Calculated properties

When monoclinic iridium antimonide IrSb2 (space group P21/c, monoclinic) is calculated with r²SCAN+SOC (remark: The undoped crystal's own electrons and holes change the coefficient by 10 μV/K or more up to 10¹⁸ per cm³ at 600 K and up to 10¹⁹ at 900 K, and the second set's often at heavier doping and lower temperature too. Those values hang on the gap, and on giving electrons and holes the same relaxation time. HSE06 gives these bands a gap of 0.81 eV), the intrinsic conductivity per relaxation time σ/τ at 300 K along the least conductive axis is 4.7e-05 ×10¹⁸ per Ω m s, the intrinsic conductivity per relaxation time σ/τ at 600 K along the least conductive axis is 0.045 ×10¹⁸ per Ω m s and the intrinsic conductivity per relaxation time σ/τ at 900 K along the least conductive axis is 0.55 ×10¹⁸ per Ω m s.